LDA run on SnGe7C2 [I-4m2], (100) surface, 7.4 Å film finished: calculated bandgap energy = 0.00 eV
HSE06 run on Y4AgZn [P4/mmm], neutral Y-on-Zn antisite, 24-atom cell, from the pure elements (remark: doubtful: it includes the strain energy of another functional's geometry) finished: E_form = 2.22 eV
PBEsol run on tetragonal Ga2Al [P4/mmm], Vac_Ga (q = 0) defect, 54-atom cell finished: N(E) within ~0.4 eV of EF = 0.406 states/eV per atom
MACE-MPA-0 (machine-learned potential) run on tetragonal U2Ir2Ga [P4/mbm] finished: mean atomic volume = 20.0 A^3/atom
r²SCAN+D3(BJ) run on tetragonal Ge2SiN4 [I-42d], Al_Ge defect, 25% Al finished: cell spin magnetic moment = 1 μB, highest spin moment of any atom = 0.060 μB
r²SCAN run on orthorhombic MgZr5ScSn [Amm2] finished: polycrystalline transverse sound velocity = 2.702 km/s, Debye temperature ΘD from the average sound velocity = 317.9 K
LDA run on TlSe-type InGaSe2 [I4/mcm] finished: N(E) within ~0.4 eV of EF = 0.152 states/eV per atom
SOGGA run on rhombohedral LaPdAuIn [R3m], Cd_Au defect, 1 in 8 finished: N(E) within ~0.4 eV of EF = 0.555 states/eV per atom